- In2GaAlSb2As2 in P1: LDA (remark: doubtful: it includes the strain energy of another functional's geometry) energy of formation -0.19 eV per atom
- MgCd5Se4Te2 in P31m: PBEsol energy of formation -0.60 eV per atom
- AlCuHf in Immm, #71: PET-OMAD-S (machine-learned potential) energy of formation -0.31 eV per atom
- Ga2BiLaO6 in R3, #146: r2SCAN+D3(BJ)-ATM energy of formation -2.34 eV per atom
- Ta3B2S in P6_3/mmc, #194: MACE-MPA-0 (machine-learned potential) energy of formation -0.78 eV per atom
- SrLiAs in P6_3/mmc, #194: SOGGA11 energy of formation -1.21 eV per atom
- YHSe2 in Pmn21: MACE-MPA-0+D3(BJ) (machine-learned potential) energy of formation -1.22 eV per atom
- AgSbSe in Pnma, #62: SOGGA energy of formation -0.01 eV per atom
- NbRhNi2 in P4/mmm: PBEsol energy of formation -0.39 eV per atom
- NaRb5O2Te in P4/mmm, #123: PBEsol energy of formation -1.00 eV per atom
- Zn3SnSe4 in R3m, #160: r2SCAN+rVV10 (remark: doubtful: it includes the strain energy of another functional's geometry) energy of formation -0.62 eV per atom
- AgZr6P2 in P-62m, #189: MS2 (remark: doubtful: it includes the strain energy of another functional's geometry) energy of formation -0.69 eV per atom
- InZrMg2 in P4/mmm, #123: SOGGA11 energy of formation -0.22 eV per atom
- Ru2Zn3Y in Cmmm, #65: LDA (remark: doubtful: it includes the strain energy of another functional's geometry) energy of formation -0.19 eV per atom
- Ga2AlSb3 in Pmm2: HSE06 (remark: doubtful: it includes the strain energy of another functional's geometry) energy of formation -0.26 eV per atom
- TlAlNAs in R3m: BEEF-vdW energy of formation 0.06 eV per atom